{"formula": "a C dangling bond (backed by three Si) near the interface of SiO2 on 4H-SiC(1-100)", "case": "1.2 Å into the 4H-SiC from interface 2, total charge 0, reaction: C• + H2 → C-H + H", "xc": "RPBE", "remark": "one path at one site in one model; the same calculation in HSE06 missed its lab check", "initial-state energy on the reaction path, measured from the bare neutral dangling bond and isolated H₂ [eV]": 0.04, "transition-state energy relative to the isolated neutral dangling bond and gas-phase H₂ [eV]": 1.06, "ΔE_FS vs. DB⁰ + H₂(g) [eV]": 0.49, "reaction energy for infinitely separated reactants and products [eV]": 0.39}
{"formula": "SiC", "sg": "P6₃mc", "case": "W_Si at the Si core of the vacancy-type Frank partial dislocation, 4H polytype, b = 1/4[0001], ξ along ⟨11-20⟩, faulted (0001) plane, lowest-energy core among those searched, 12.3 Å line length per defect", "xc": "HSE06 on r²SCAN geometries", "remark": "not checked against measurements", "bulk defect level (+1/0) above E_v [eV]": 1.69, "bulk defect level (0/-1) above E_v [eV]": 3.13}
{"formula": "amorphous gallium-zinc oxide (1:1 Ga:Zn)", "case": "Ga atom (neighbours O at 1.83, 1.84 and 1.85 Å; H at 1.66 Å; nearest metal Ga at 3.05 Å; 1.66 Å from the defect) at an O vacancy holding one H (charge 0; as H on metal; the missing O was bonded to 3 Ga; nearest metals Ga at 1.6 Å, Ga at 2.0 Å, Ga at 2.1 Å, Zn at 3.2 Å and Zn at 3.3 Å)", "xc": "HSE06 on r²SCAN geometries", "remark": "not checked against measurements; a learned potential made the glass; it may ionize in a larger cell; this method's Ga and In couplings were 30 to 70% too small in two measured radicals; the isotropic part lacks core polarization; this form is never the stable one in HSE06", "⁶⁹Ga isotropic hyperfine coupling constant [MHz]": 600, "principal ⁶⁹Ga hyperfine coupling constant of smallest magnitude [MHz]": 563, "intermediate-magnitude principal value of the ⁶⁹Ga hyperfine tensor [MHz]": 565, "principal ⁶⁹Ga hyperfine coupling constant of largest magnitude [MHz]": 672}
{"formula": "dissociative ionization of gaseous Mn(CF₃)(CO)₅ by electron impact to give Mn(CO)₅ + CF₃⁺ + 2 e⁻", "xc": "ωB97M-V//ωB97X-D3(BJ)", "remark": "not checked against measurements", "thermochemical threshold at 0 K [eV]": 11.59}
{"formula": "TiBr₄* → TiBr₃* + Br* on Al₃Ti(110), Al-terminated, 7.1 CH₃ nm⁻² precoverage", "case": "surface cell area 1.4 nm²", "xc": "rev-vdW-DF2", "remark": "the layer has a lower arrangement that the search missed; the search may have missed a lower arrangement of the layer; the layer is metastable; getting through the layer probably has a higher barrier", "Ti–Br distance in the transition state, breaking bond [Å]": 3.42, "ν_imag of the transition state (magnitude, slab frozen) [cm^-1]": 23, "q_ads(TS), net Bader charge [e]": -0.98, "zero-point energy correction to the forward activation energy [eV]": -0.01}
{"formula": "Co_2 cluster supported on a MoTe₂ monolayer", "case": "most favorable adsorption geometry found, cluster unreacted with the surface", "xc": "rev-vdW-DF2", "remark": "the same calculation in r2SCAN+rVV10 missed its lab check; an atom lies within the surface; a much lower form may have been missed; rests on an intact structure that is metastable against reacting with the surface; a cluster changed between flat and heaped in this method; the flat form isn't level", "E_form per atom (vs. bulk metal) [eV]": 1.76, "E_b = (E_slab + n E_atom − E_cluster/slab)/n [eV]": 3.41}
{"formula": "single Ca adatom on a free-standing pristine 1T-ZrS₂ monolayer", "xc": "RPBE on r²SCAN+rVV10 geometries", "remark": "the same calculation in r2SCAN+rVV10 missed its lab check; may not be converged", "saddle-point energy for permeation relative to the free atom [eV]": 0.85}
{"formula": "SiO₂(101) (α-cristobalite, 4.9 single silanols/nm²)", "case": "band of the O-H stretch of hydrogen-bonded OH bonded to Si (2 modes per cell) at the reacting site before the step Hf-O-H* + SiH(NMe2)3 → Hf-O-SiH(NMe2)2* + HNMe2 (earlier: HfCl4 binds at O-H and loses Cl as HCl, then H2O replaces the grafted group's Cl with OH, releasing HCl (three times)), cell area 1.6 nm²", "xc": "rev-vdW-DF2", "average bond length for the stretching mode [Å]": 0.995}
{"formula": "elementary step CH₂CNHCH₂* + * → CH₂CNHCH* + H* on Ni(111)", "xc": "harmonic transition-state theory on r²SCAN+rVV10//rev-vdW-DF2", "remark": "the same calculation in rev-vdW-DF2 missed its lab check on barriers", "base-10 logarithm of the forward reaction rate constant in s⁻¹ at 200 °C": 9.4, "base-10 logarithm of the forward reaction rate constant in s⁻¹ at 300 °C": 10.1, "base-10 logarithm of the forward reaction rate constant in s⁻¹ at 400 °C": 10.6, "log10 of the reverse rate constant in s⁻¹ at 300 °C, per site at unit coverages": 8.0}
{"formula": "boundary diffusion of Pt in hcp Ru along the (101̄2)[12̄10] symmetric tilt boundary", "xc": "r2SCAN", "remark": "this method missed its lab check", "excess energy of Pt on a substitutional site over the most favorable Pt configuration there [eV]": 0.00, "ΔE(Pt_Ru–V_Ru) vs. the lowest-energy Pt configuration there [eV]": 1.23}
{"formula": "heavily Pb-doped Si₃Ge (P-4m2) with 3.12% substitution on the Ge sublattice (3.8×10²⁰ cm⁻³)", "case": "ordered alloy, periodic dopants in charge state q = 0, undoped lattice parameters from r2SCAN, w/o SOC", "xc": "r2SCAN", "remark": "not checked against measurements", "VBM energy of the doped crystal relative to the pristine VBM, after alignment at the host cores [eV]": 0.033, "fraction of spectral weight preserved at the valence band edge [%]": 97, "Pb character of the VBM [%]": 2.7, "doping-induced conduction band edge shift (aligned at the host cores) [eV]": -0.023, "unfolded weight at the conduction band edge E_c [%]": 99, "fraction of the conduction band edge state on lead [%]": 2.4}
{"formula": "monoclinic HfO₂", "case": "(Ti_Hf + Mg_Hf) complex, overall spin moment 0 μB when the defect charge is -2, 1 μB when it is -3", "xc": "HSE06", "remark": "the pair isn't bound at some charges; the host also self-traps holes; such values missed their lab check", "full width at half maximum of the emission band at 0 K for hole capture at charge -3 [eV]": 0.57}